MoNi2Rh (Pnma) was studied in r²SCAN, where its average atomic basin volume of molybdenum from Bader analysis equals 12.7 Å³, its average atomic basin volume of nickel from Bader analysis equals 11.0 Å³ and its average atomic basin volume of rhodium from Bader analysis equals 15.1 Å³.
Within r2SCAN+rVV10, C9H14ClNO6 (No. 15) is found to have an average atomic basin volume of carbon from Bader analysis of 8.3 Å³, an average atomic basin volume of hydrogen from Bader analysis of 3.8 Å³, an average atomic basin volume of oxygen from Bader analysis of 17.5 Å³, an average atomic basin volume of nitrogen from Bader analysis of 12.4 Å³ and an average atomic basin volume of chlorine from Bader analysis of 31.1 Å³.
FeCoGa2 (No. 123) was studied in r²SCAN, where its average atomic basin volume of iron from Bader analysis equals 12.2 Å³, its average atomic basin volume of cobalt from Bader analysis equals 12.0 Å³ and its average atomic basin volume of gallium from Bader analysis equals 12.3 Å³.
ScMgB (P-3m1) was studied in r²SCAN, where its average atomic basin volume of scandium from Bader analysis equals 13.1 Å³, its average atomic basin volume of magnesium from Bader analysis equals 25.2 Å³ and its average atomic basin volume of boron from Bader analysis equals 11.8 Å³.
Ti3VMo (No. 11) was studied in r²SCAN, where its average atomic basin volume of titanium from Bader analysis equals 12.7 Å³, its average atomic basin volume of vanadium from Bader analysis equals 18.4 Å³ and its average atomic basin volume of molybdenum from Bader analysis equals 24.6 Å³.
Within r²SCAN, CaZn2Si2 (No. 129) is found to have an average atomic basin volume of calcium from Bader analysis of 13.8 Å³, an average atomic basin volume of zinc from Bader analysis of 15.9 Å³ and an average atomic basin volume of silicon from Bader analysis of 21.9 Å³.
Within r²SCAN, RbTi2SbO6 (No. 15) is found to have an average atomic basin volume of rubidium from Bader analysis of 23.9 Å³, an average atomic basin volume of titanium from Bader analysis of 8.6 Å³, an average atomic basin volume of antimony from Bader analysis of 22.6 Å³ and an average atomic basin volume of oxygen from Bader analysis of 18.2 Å³.
Within r2SCAN+rVV10, Ba3Zn2Bi2Sb2 (C2/m) is found to have an average atomic basin volume of barium from Bader analysis of 29.3 Å³, an average atomic basin volume of zinc from Bader analysis of 20.0 Å³, an average atomic basin volume of bismuth from Bader analysis of 46.5 Å³ and an average atomic basin volume of antimony from Bader analysis of 42.4 Å³.